[r2SCAN+rVV10] polar orthorhombic (Pca21) Hf0.5Zr0.5O2 with Ga on 6.25% of the cation sites, Sc on 6.25% of the cation sites and compensating vacancies on 3.12% of the O sites, stress-free, one quasi-random Hf14Zr14Ga2Sc2O62 cell (remark: a more distorted form of the stress-free polar phase is lower): effective coordination number of Ga = 4.9, mean bond length of Ga = 1.963 Å, effective coordination number of Hf = 6.5, mean bond length of Hf = 2.120 Å, effective coordination number of Zr = 6.5, mean bond length of Zr = 2.133 Å
[r2SCAN+rVV10] (Mg, Hf) co-doped layered hexagonal GaN with 8.33% Mg and 8.33% Hf on the cation sites, layers held flat, cell and ions relaxed to zero stress, single Ga40Mg4Hf4N48 SQS cell: effective coordination number of Ga = 3.7, mean bond length of Ga = 1.958 Å, effective coordination number of Mg = 4.3, mean bond length of Mg = 2.092 Å, effective coordination number of Hf = 4.5, mean bond length of Hf = 2.078 Å
[r2SCAN+rVV10] wurtzite GaN with In on 16.7% of the cation sites, (0001) film at -3% biaxial strain, one quasi-random Ga40In8N48 cell: effective coordination number of Ga = 4.0, mean bond length of Ga = 1.924 Å, effective coordination number of In = 4.0, mean bond length of In = 2.092 Å, effective coordination number of N = 3.9, mean bond length of N = 1.942 Å
[r2SCAN+rVV10] wurtzite GaN with Zn on 2.08% of the cation sites and O on 2.08% of the anion sites, stress-free, one quasi-random Ga47ZnN47O cell: effective coordination number of Ga = 4.0, mean bond length of Ga = 1.943 Å, effective coordination number of Zn = 3.8, mean bond length of Zn = 2.005 Å, effective coordination number of N = 4.0, mean bond length of N = 1.943 Å
[r2SCAN+rVV10] antipolar orthorhombic Hf0.5Zr0.5O2 (Pbca) with 6.25 cat.% Gd, 6.25 cat.% Ga and charge-compensating oxygen vacancies (3.12% of O sites), cell and ions relaxed to zero stress, single Hf14Zr14Gd2Ga2O62 SQS cell: effective coordination number of Ga = 5.2, mean bond length of Ga = 1.986 Å, effective coordination number of O = 3.3, mean bond length of O = 2.127 Å
[r2SCAN+rVV10] La-doped layered hexagonal GaN (4.17% of cation sites, layers held flat), cell and ions relaxed to zero stress, single Ga46La2N48 SQS cell: effective coordination number of Ga = 3.5, mean bond length of Ga = 1.942 Å, effective coordination number of La = 4.4, mean bond length of La = 2.309 Å, effective coordination number of N = 3.4, mean bond length of N = 1.943 Å
[r2SCAN+rVV10] Hf0.5Zr0.5O2 in the tetragonal P42/nmc phase with 6.25% gallium and 6.25% tantalum substitution on the cation sublattice, cell and ions relaxed to zero stress, single Hf14Zr14Ga2Ta2O64 SQS cell: effective coordination number of Ga = 4.0, mean bond length of Ga = 1.877 Å, effective coordination number of Hf = 6.3, mean bond length of Hf = 2.122 Å, effective coordination number of Zr = 6.3, mean bond length of Zr = 2.133 Å
[r2SCAN+rVV10] Ca/Ti co-doped rocksalt GaN with 4.17% Ca and 4.17% Ti on the cation sites, cell and ions relaxed to zero stress, single Ga44Ca2Ti2N48 SQS cell: effective coordination number of Ga = 5.9, mean bond length of Ga = 2.109 Å, effective coordination number of Ti = 5.9, mean bond length of Ti = 2.095 Å, effective coordination number of Ca = 6.0, mean bond length of Ca = 2.291 Å
[r2SCAN+rVV10] zincblende Ga0.75Sc0.25N with 8.33% In cation substitution, cell and ions relaxed to zero stress, single Ga32Sc12In4N48 SQS cell: effective coordination number of Ga = 4.0, mean bond length of Ga = 1.962 Å, effective coordination number of Sc = 4.0, mean bond length of Sc = 2.072 Å, effective coordination number of In = 4.0, mean bond length of In = 2.130 Å
[r2SCAN+rVV10] wz-GaN:Zn,Sn with 16.7% Zn and 16.7% Sn as percentages of all cation sites, cell and ions relaxed to zero stress, single Ga32Zn8Sn8N48 SQS cell: effective coordination number of Ga = 3.9, mean bond length of Ga = 1.951 Å, effective coordination number of Zn = 3.9, mean bond length of Zn = 2.027 Å, effective coordination number of Sn = 4.0, mean bond length of Sn = 2.052 Å
[r2SCAN+rVV10] wz-GaN:Zn,Ti with 8.33% Zn and 8.33% Ti as percentages of all cation sites, (0001)-oriented film at 0% biaxial strain, single Ga40Zn4Ti4N48 special quasirandom structure: effective coordination number of Ga = 4.0, mean bond length of Ga = 1.944 Å, effective coordination number of Zn = 4.0, mean bond length of Zn = 2.022 Å, effective coordination number of Ti = 4.0, mean bond length of Ti = 1.927 Å
[r2SCAN+rVV10] zinc blende GaN with Ca on 25% of the cation sites and Ta on 12.5% of the cation sites, stress-free, one quasi-random Ga30Ca12Ta6N48 cell: effective coordination number of Ga = 3.8, mean bond length of Ga = 1.959 Å, effective coordination number of Ta = 3.8, mean bond length of Ta = 1.946 Å, effective coordination number of Ca = 3.9, mean bond length of Ca = 2.295 Å
[r2SCAN+rVV10] wz-GaN:Be,Zr with 8.33% Be and 8.33% Zr as percentages of all cation sites, cell and ions relaxed to zero stress, single Ga40Be4Zr4N48 SQS cell: effective coordination number of Ga = 4.0, mean bond length of Ga = 1.947 Å, effective coordination number of Be = 4.0, mean bond length of Be = 1.829 Å, effective coordination number of Zr = 4.0, mean bond length of Zr = 2.049 Å
[r2SCAN+rVV10] wurtzite-structure GaN with 33.3% of its cation sites occupied by Lu, (0001)-oriented film at 0% biaxial strain, single Ga32Lu16N48 special quasirandom structure: effective coordination number of Ga = 4.0, mean bond length of Ga = 1.969 Å, effective coordination number of Lu = 4.0, mean bond length of Lu = 2.168 Å, effective coordination number of N = 3.7, mean bond length of N = 2.012 Å
[r2SCAN+rVV10] sphalerite-type GaN with Mg and Si occupying 12.5% and 12.5% of the cation sublattice, respectively, cell and ions relaxed to zero stress, single Ga36Mg6Si6N48 SQS cell: effective coordination number of Ga = 3.9, mean bond length of Ga = 1.941 Å, effective coordination number of Si = 3.9, mean bond length of Si = 1.771 Å, effective coordination number of Mg = 4.0, mean bond length of Mg = 2.032 Å
[r2SCAN+rVV10] wz-GaN:Zn,Si with 8.33% Zn and 8.33% Si as percentages of all cation sites, cell and ions relaxed to zero stress, single Ga40Zn4Si4N48 SQS cell: effective coordination number of Ga = 3.9, mean bond length of Ga = 1.938 Å, effective coordination number of Zn = 4.0, mean bond length of Zn = 2.009 Å, effective coordination number of Si = 4.0, mean bond length of Si = 1.783 Å
[r2SCAN+rVV10] Sc-doped wurtzite GaN (33.3% of cations replaced), dopants in full columns along [0001], Ga32Sc16N48 supercell, zero stress: effective coordination number of Ga = 4.0, mean bond length of Ga = 1.957 Å, effective coordination number of Sc = 4.0, mean bond length of Sc = 2.080 Å, effective coordination number of N = 3.9, mean bond length of N = 1.990 Å
[r2SCAN+rVV10] Sc-doped layered hexagonal GaN (25% of cation sites, layers held flat), ε_xx = ε_yy = +2% referred to the wurtzite phase's (0001) plane, one SQS realization, Ga36Sc12N48: effective coordination number of Ga = 3.3, mean bond length of Ga = 1.910 Å, effective coordination number of Sc = 4.3, mean bond length of Sc = 2.081 Å, effective coordination number of N = 3.4, mean bond length of N = 1.946 Å
[r2SCAN+rVV10] (Ga, F)-codoped ZrO2 in the antipolar Pbca structure (3.12% cation and 1.56% anion substitution, respectively), cell and ions relaxed to zero stress, single Zr31GaO63F SQS cell: effective coordination number of Ga = 5.2, mean bond length of Ga = 2.014 Å, effective coordination number of Zr = 6.8, mean bond length of Zr = 2.148 Å, effective coordination number of O = 3.4, mean bond length of O = 2.142 Å
[r2SCAN+rVV10] wurtzite-structure GaN with 25% of its cation sites occupied by Lu, cell and ions relaxed to zero stress, single Ga36Lu12N48 SQS cell: effective coordination number of Ga = 4.0, mean bond length of Ga = 1.962 Å, effective coordination number of Lu = 4.0, mean bond length of Lu = 2.166 Å, effective coordination number of N = 3.8, mean bond length of N = 1.993 Å
[r2SCAN+rVV10] NaCl-type GaN with Y substituting 33.3% of the cations, cell and ions relaxed to zero stress, single Ga32Y16N48 SQS cell: effective coordination number of Ga = 4.3, mean bond length of Ga = 2.048 Å, effective coordination number of Y = 5.4, mean bond length of Y = 2.348 Å, effective coordination number of N = 4.2, mean bond length of N = 2.117 Å
[r2SCAN+rVV10] wurtzite-structure GaN with 25% of its cation sites occupied by Y, cell and ions relaxed to zero stress, single Ga36Y12N48 SQS cell: effective coordination number of Ga = 4.0, mean bond length of Ga = 1.965 Å, effective coordination number of Y = 4.0, mean bond length of Y = 2.227 Å, effective coordination number of N = 3.7, mean bond length of N = 1.998 Å
[r2SCAN+rVV10] Zn/Nb co-doped rocksalt GaN with 25% Zn and 12.5% Nb on the cation sites, cell and ions relaxed to zero stress, single Ga30Zn12Nb6N48 SQS cell: effective coordination number of Ga = 5.7, mean bond length of Ga = 2.106 Å, effective coordination number of Nb = 5.3, mean bond length of Nb = 2.075 Å, effective coordination number of Zn = 5.8, mean bond length of Zn = 2.194 Å
[r2SCAN+rVV10] (Ca, Zr) co-doped layered hexagonal GaN with 12.5% Ca and 12.5% Zr on the cation sites, layers held flat, cell and ions relaxed to zero stress, single Ga36Ca6Zr6N48 SQS cell: effective coordination number of Ga = 3.7, mean bond length of Ga = 1.974 Å, effective coordination number of Zr = 4.5, mean bond length of Zr = 2.114 Å, effective coordination number of Ca = 4.7, mean bond length of Ca = 2.283 Å